DFT results

1. Y4AgBiS8 [R3m], at 300 K: r²SCAN+rVV10 median free path (heat carriers) 55 nm, median speed (heat carriers) 1.8 km/s, median lifetime (heat carriers) 20 ps
2. 2H-silver nickel oxide [P63/mmc, No. 194]: PBEsol electron phonon coupling lambda (carriers by spin, minority) 1.29, transport electron phonon coupling (carriers by spin, minority) 1.15
3. Tl3Sc3PaS8 [R-3m]: r²SCAN+rVV10 rms displacement along one axis at 0 K (Tl) 0.046 Å, rms displacement along one axis at 0 K (Sc) 0.048 Å, rms displacement along one axis at 0 K (Pa) 0.032 Å, rms displacement along one axis at 0 K (S) 0.053 Å
4. CaO12Sn4Sr3 [Pm, No. 6], free holes: r²SCAN + SOC Seebeck coefficient at 600 K (doping 1e+18 per cm³) 770 μV/K, Seebeck coefficient at 600 K (doping 1e+19 per cm³) 572 μV/K, Seebeck coefficient at 600 K (doping 1e+20 per cm³) 375 μV/K, Seebeck coefficient at 600 K (doping 1e+21 per cm³) 185 μV/K